Simulation summary

F1 Pt1 Te2 (space group C2/m) was studied in r2SCAN+rVV10, where its average volume per atom equals 22.6 Å³/atom.